* B2NP, (11-20) film, about 7 Å thick (on the ordered crystal's own axes), with Sb for the outermost P: PBEsol average nearest-neighbor distance ⟨dNN⟩ 1.650 Å, thickness between the outermost atoms 7.536 Å, minimum distance d_min from a substitution site to any atom in the rest of the slab 2.181 Å
* ordered PbS₀.₅Se₀.₅(112̄0) surface (space group P3m1), 10.1 Å thick film: PBE surface energy γ 0.1 J m-2
* Th(110) surface (space group Fm3̄m), 10.5 Å thick film: WC D(E) averaged from about 0.2 eV below to about 0.2 eV above EF 1.935 states/eV per atom
* InN₄Sc₂Y (space group I4̄m2): PBEsol a 4.623 Å, unit-cell edge length c 9.232 Å, mass per unit volume 5.884 g cm⁻³, average nearest-neighbor distance ⟨dNN⟩ 2.237 Å, smallest interatomic separation 2.195 Å
* CdMgS₄Zn₂ (space group P3m1), neutral V_S center (next to 1 Cd and 3 Zn), cell size N_atoms = 32: PBE average outward breathing displacement of the defect's nearest neighbours -0.097 Å, maximum atomic displacement in the host lattice 0.857 Å
* Ge₂PbSi (space group P4̄m2): PBE mass per unit volume 5.843 g cm⁻³, average nearest-neighbor distance ⟨dNN⟩ 2.547 Å, avg. distance from Si to its 4 NNs 2.490 Å, avg. distance from Pb to its 4 NNs 2.719 Å
* t-O₂Zr(100) surface, 3.6 Å thick film: PBE calculated smallest direct gap 3.706 eV; vs experimental value: O2Zr (tetragonal, P42/nmc): smallest direct gap 5.87 eV (film, nanostructure, 5 nm layers in Al2O3 nanolaminate, Al2O3 absorption subtracted, optical transmission and reflection)
* Ta2VC3 (space group Immm): PBE E_f -0.6 eV per atom
* Al₂AsO₈P (space group P222), neutral As_Al center (site 2 of 2), relative to the pure elements, supercell of 24 atoms: SevenNet-l3i5+D3(BJ) (machine-learned potential) E_f 6.0 eV
* AsIn₄NP₂(112̄0) surface (space group R3m), 4.1 Å thick film: PBE surface energy γ 0.3 J m-2
* LiNaNbO₆Ta (space group R3): WC directionally averaged hole effective mass (harmonic mean) 2.466 m_e
* Ru2GeSi (space group P21): PET-OMat-S (machine-learned potential) shear modulus (VRH average) 78.10 GPa, VRH Young's modulus 204.5 GPa, νH 0.309, longitudinal sound velocity vl (polycrystalline) 5.602 km/s, transverse sound velocity vt of the polycrystalline aggregate 2.944 km/s, Debye temperature from elastic constants 407.1 K
* BN₂Sb(112̄0) surface (space group R3m), 8.6 Å thick film: PBE+D3 (remark: doubtful: it includes the strain energy of another functional's geometry) surface energy γ -2.9 J m-2
* WMoSTe3 (space group Imm2): rev-vdW-DF2 electron effective mass 0.61 m_e
* ordered AuBr₀.₅Cl₀.₅ (space group I4₁md): HSE06+D3(BJ)-ATM calculated band gap 2.4 eV
* CdHgNaSc (space group P4mm): PET-OMat-S (machine-learned potential) bulk modulus B0 29 GPa
* La3TiO6 (space group P-62m): PBEsol D(E) averaged from about 0.4 eV below to about 0.4 eV above EF 0.465 states/eV per atom, spin polarization P close to the Fermi level 40.89 %, maximum local spin moment 0.470 Bohr magnetons
* Al₃GaMg₃O₁₂Zn₃ (space group Cm): MACE-MPA-0 (machine-learned potential) shear modulus (VRH average) 50.63 GPa, VRH Young's modulus 137.0 GPa, maximum zone-centre vibrational frequency of the computational cell 739.4 cm^-1, ΔE_mix vs. Cm Zn₆GaAl₃O₁₂ and Cm Mg₆GaAl₃O₁₂ -9.981 meV/atom, νH 0.353, longitudinal sound velocity vl (polycrystalline) 7.294 km/s
* ordered Mg₀.₂Hg₀.₈Te(100) surface (space group I4̄m2), 6.9 Å thick film: PBEsol surface energy γ 0.2 J m-2
* 3R-MoSSe (space group R3m), sheet, 2 layers: r2SCAN+rVV10 calculated smallest direct gap 1.110 eV
* ordered Sn₀.₅Ge₀.₅Se (space group Pmc2₁), 2D sheet, 1-layer: rev-vdW-DF2 energy of cleavage 0.5 J m-2
* Mo₂O₉W (space group P3̄m1): PET-OMAD-S (machine-learned potential) bulk modulus B0 221 GPa
* CsTlP2S6 (space group Imm2), (100) surface, 7.1 Å film: PBEsol calculated smallest direct gap 1.751 eV
* C₄HfMo₂Ti (space group C2/m): PBE volume 11 A^3/atom